MACE-MPA-0 (machine-learned potential) predicts that a neutral vacant aluminum site (VAl) in C15 YAl2 (Y-rich case, periodic cell with 24 atoms) has a ΔEf of 0.92 eV.